First-principles data

With DFT-r2SCAN, we obtain for MoNbCo6 in P4/mmm a mean atomic volume of 11 A^3/atom. Calculations on cubic Rb$_2$SnBr$_6$ with DFT-PBEsol yield a mean atomic volume of 33 A^3/atom.